DFT results

crystal & space group & method & result & observed \\
\hline
Al2S6SnSr & C2/c, no. 15 & r2SCAN+rVV10 & modulus of rigidity (G) 26.5 GPa; modulus of elasticity in tension 68.7 GPa; lateral contraction ratio ν 0.30; D_calc 3.34 g cm⁻³; bulk modulus 56.1 GPa; AU 0.76 & - \\
C2MnSc & P6_3/mmc, no. 194 & r²SCAN & modulus of rigidity (G) 128 GPa; modulus of elasticity in tension 309 GPa; lateral contraction ratio ν 0.21; D_calc 4.84 g cm⁻³; bulk modulus 175 GPa; AU 0.13 & - \\
MnTe4Zr & P2/m, no. 10 & r2SCAN+rVV10 & band center ε_5p − EF of occupied Te states -2.63 eV & - \\
CeCl6CsLi & P-31c, no. 163 & r2SCAN+rVV10 & energy above the ground-state hull 47 meV atom⁻¹; atomization energy per atom 3.90 eV per atom; D_calc 2.72 g cm⁻³ & - \\
La8SiP3Cl4 & R-3m & r2SCAN+rVV10 & N(EF) 0.50 per eV per atom & - \\
T-CuLa2O4 & I4/mmm, no. 139 & r²SCAN & largest sphere-integrated spin magnetisation 0.50 Bohr magnetons & CuLa2O4 (Cmce): ordered moment 0.5 μB (for Cu, approximate) \\
ZnMn2O8 & P-3 & HSE06 & calculated direct band gap 2.89 eV; calculated electronic band gap Eg with SOC included 2.80 eV & - \\
CuGa4Pd3Sr2 & P-4m2, no. 115 & r²SCAN & modulus of rigidity (G) 19.4 GPa; modulus of elasticity in tension 53.9 GPa; lateral contraction ratio ν 0.39; D_calc 7.04 g cm⁻³; bulk modulus 83.4 GPa; AU 1.1 & - \\
IrLa6Zn5 & Cmmm, no. 65 & r²SCAN & average Bader volume per La atom 24.4 Å3; average Bader volume per Ir atom 31.8 Å3; average Bader volume per Zn atom 26.3 Å3 & - \\
FeKO8Se2 & R-3, no. 148 & r2SCAN+U & basal-plane hole effective mass 9.7 m0; effective mass of holes in the c direction 4.2 m0 & - \\
AuCs2HI6 & I4/mmm, no. 139 & r2SCAN+rVV10 & electron DOS mass mde 2.3 m0; effective conduction band density of states (300 K) 8.9e+19 cm^-3; energy difference between the first and second conduction bands 2.77 eV; hole effective mass 1.2 m0; valence band DOS mass 4.4 m0; NV (300 K) 2.3e+20 cm^-3 & - \\
O6PbRa2Th & R-3, no. 148 & r²SCAN & average Bader volume per Ra atom 27.3 Å3; average Bader volume per Pb atom 13.7 Å3; average Bader volume per Th atom 17.2 Å3; average Bader volume per O atom 15.1 Å3 & - \\